With r2SCAN on r2SCAN+rVV10 geometries, we obtain for an O atom (bonded to C) of intact adsorbed CO2 on amine-functionalized monoclinic HfO₂(001) bearing 3.8 bridging NH₂ and 3.8 bridging OH groups per square nanometer (surface coverage 0.95 nm⁻²) (remark: the surface is metastable, as it has a lower form; at best metastable, as a reacted form is lower) a ground-state Bader charge of O of -1.21 e, an O Bader charge (core-hole state, incl. hole charge) of -0.67 e and a number of electrons gained by the adsorbate on core-hole formation from Bader analysis, which overestimates the charge transfer of 0.31. With r2SCAN, we obtain for a Nb-for-Zr substitution neighboring a vacant Zr site in baddeleyite (ZrO₂) (charge -3, atom: O with 1 Nb at 1.86 Å and 1 Zr at 2.03 Å, 1.9 Å from the defect) a ground-state Bader charge of O of -1.10 e and a shift in the QTAIM atomic charge of O from its value in the defect-free crystal of 0.20 e.